First-principles data

Within DFT (r2SCAN), Ge2 Nb5 Sn1 (space group I4/mcm) is found to have an electron occupation of the 4s subshell per germanium atom of 1.2, a band center ε_4s − E_F of occupied Ge states of -9.89 eV, an electron occupation of the 4p subshell per germanium atom of 2.8 and a band center ε_4p − E_F of occupied Ge states of -3.97 eV.